Q: What does r²SCAN on r²SCAN+rVV10 geometries give for a C atom (bonded to H and 2 N) of intact adsorbed imidazole on amorphous HfO2 with 6.7 OH per nm² (coverage 0.84 per nm²) (remark: one small patch, and a learned potential made the glass)?
A: The Q$_{Bader}$ of C (ground state) is 1.04 e, the q$_{Bader}$(C) with the core hole (hole charge included) is -0.20 e and the Bader electron gain ΔN of the adsorbate in response to core ionization (overestimates the transferred charge) is 0.15.

Task: estimate the r²SCAN on r²SCAN+rVV10 geometries result for a C atom (bonded to 3 H and Si; C-Si 1.89 Å) of intact adsorbed SiMe4 on pristine Rh(111) (coverage 1.01 per nm²).
Answer: Q$_{Bader}$ of C (ground state) -0.72 e, q$_{Bader}$(C) with the core hole (hole charge included) -1.44 e and Bader electron gain ΔN of the adsorbate in response to core ionization (overestimates the transferred charge) 0.36

Task: estimate the r²SCAN on r²SCAN+rVV10 geometries result for a C atom (in C6H18HfN3; bonded to 3 H and N; one of 6 alike) of the adsorbed product of the step O-H* + Hf(NMe2)4 → O-Hf(NMe2)3* + HNMe2 on hydroxylated MgO(111), with 13.1 bridging OH per nm² (coverage 1.09 per nm²) (remark: the product may have lower forms).
Answer: Q$_{Bader}$ of C (ground state) 0.38 e, q$_{Bader}$(C) with the core hole (hole charge included) -0.75 e, Bader electron gain ΔN of the adsorbate in response to core ionization (overestimates the transferred charge) 0.13 and range (max − min) of C 1s shifts over like atoms in the initial-state approximation 0.44 eV

Task: estimate the r²SCAN on r²SCAN+rVV10 geometries result for a C atom (in C6H15InN; bonded to 3 H and In) of reacted (3-dimethylaminopropyl)dimethylindium (split into C6H15InN (on Cu) and CH3 (on Cu)) on pristine Cu(111) (coverage 1.14 per nm²) (remark: other products may be lower).
Answer: Q$_{Bader}$ of C (ground state) -0.31 e, q$_{Bader}$(C) with the core hole (hole charge included) -1.17 e and Bader electron gain ΔN of the adsorbate in response to core ionization (overestimates the transferred charge) 0.70

Q: What does r²SCAN on r²SCAN+rVV10 geometries give for a C atom (bonded to 3 H and C; 3.0 Å above the adsorbate-free surface's top heavy atom; one of 2 alike) of intact adsorbed AlEt3 on pristine NiSi(010) in the Pnma setting with b as the smallest lattice parameter (coverage 0.89 per nm²) (remark: the thin slab distorts; the surface is metastable, as it has a lower form; at best metastable, as a reacted form is lower)?
A: The Q$_{Bader}$ of C (ground state) is 0.01 e, the q$_{Bader}$(C) with the core hole (hole charge included) is -1.10 e, the Bader electron gain ΔN of the adsorbate in response to core ionization (overestimates the transferred charge) is 0.43 and the range (max − min) of C 1s shifts over like atoms in the initial-state approximation is 0.31 eV.

Q: What does r²SCAN on r²SCAN+rVV10 geometries give for a C atom (in C6H19N2Si, which has no bond to the surface; bonded to 3 H and Si; C-Si 1.85 Å) of reacted SiMe2(NMe2)2 (turned into C6H19N2Si (with H from the slab, with no bond to the surface)) on hydroxylated anatase TiO$_2$(001) at a terminal OH coverage of 4.7 nm⁻² (coverage 0.78 per nm²) (remark: the real surface's full reconstruction is left out; other products may be lower)?
A: The Q$_{Bader}$ of C (ground state) is -0.81 e, the q$_{Bader}$(C) with the core hole (hole charge included) is -1.44 e and the Bader electron gain ΔN of the adsorbate in response to core ionization (overestimates the transferred charge) is 0.06.

Task: estimate the r²SCAN on r²SCAN+rVV10 geometries result for a C atom (in C4O4W; bonded to O and W, and to 3 Mo of the surface; one of 3 alike) of the adsorbed product of the step W(CO)5* → W(CO)4* + CO* (earlier: W(CO)6 dissociates at its bond to CO) on pristine Mo(110) (coverage 0.89 per nm²) (remark: the product may have lower forms).
Answer: Q$_{Bader}$ of C (ground state) -0.09 e, q$_{Bader}$(C) with the core hole (hole charge included) -0.65 e, Bader electron gain ΔN of the adsorbate in response to core ionization (overestimates the transferred charge) 1.10 and range (max − min) of C 1s shifts over like atoms in the initial-state approximation 0.35 eV

Task: estimate the r²SCAN on r²SCAN+rVV10 geometries result for a C atom (bonded to 2 H, C and N; one of 2 alike) of intact adsorbed SiMe3(NEt2) on dried a-SiO$_2$ slab with a free OH coverage of 1.4 nm⁻² and strained Si exposed at the surface (coverage 0.69 per nm²) (remark: one small patch, and a learned potential made the glass; the surface is metastable, as it has a lower form).
Answer: Q$_{Bader}$ of C (ground state) 0.30 e, q$_{Bader}$(C) with the core hole (hole charge included) -0.79 e, Bader electron gain ΔN of the adsorbate in response to core ionization (overestimates the transferred charge) 0.10 and range (max − min) of C 1s shifts over like atoms in the initial-state approximation 0.10 eV

Task: estimate the r²SCAN on r²SCAN+rVV10 geometries result for a C atom (bonded to H, 2 C and Hf; one of 5 alike) of intact adsorbed HfCp(NMe2)3 on Ir(111) slab with a p(2×2) array of O adatoms in threefold fcc positions (¼ monolayer) (coverage 0.98 per nm²).
Answer: Q$_{Bader}$ of C (ground state) -0.20 e, q$_{Bader}$(C) with the core hole (hole charge included) -1.29 e, Bader electron gain ΔN of the adsorbate in response to core ionization (overestimates the transferred charge) 0.61 and range (max − min) of C 1s shifts over like atoms in the initial-state approximation 0.17 eV

Task: estimate the r²SCAN on r²SCAN+rVV10 geometries result for a C atom (bonded to O, and to Ti of the surface) of intact adsorbed CO on clean TiN(100) slab (coverage 0.86 per nm²).
Answer: Q$_{Bader}$ of C (ground state) 0.86 e, q$_{Bader}$(C) with the core hole (hole charge included) 0.16 e and Bader electron gain ΔN of the adsorbate in response to core ionization (overestimates the transferred charge) 1.18

Task: estimate the r²SCAN on r²SCAN+rVV10 geometries result for a C atom (bonded to H and 2 C; one of 4 alike) of intact adsorbed RuCp2 on bare C54-TiSi2(001) (coverage 0.64 per nm²) (remark: the thin slab distorts; the surface is metastable, as it has a lower form; partly dissociated, with a bond stretched by over 18%; a charge-transfer final state, so the main line may lie higher).
Answer: q$_{Bader}$(C) with the core hole (hole charge included) -1.24 e and Bader electron gain ΔN of the adsorbate in response to core ionization (overestimates the transferred charge) 0.73

Task: estimate the r²SCAN on r²SCAN+rVV10 geometries result for a C atom (bonded to 2 C and O) of intact adsorbed hexafluoroacetylacetone (enol) on adsorbate-free Si(100) with buckled Si-Si dimers in a p(2×2) arrangement (coverage 0.85 per nm²).
Answer: Q$_{Bader}$ of C (ground state) 0.71 e